First-principles data

## Ba₂LaO₆Ru (space group R3̄), -1% [0001] uniaxial strain
B1WC results
remark: not the ground state
magnetization M: 0.3 μB per atom

## AsSeCl (space group P21/m)
MACE-MPA-0+D3(BJ) (machine-learned potential) results
remark: without LO-TO splitting
highest-frequency Γ mode without LO–TO splitting: 269 1/cm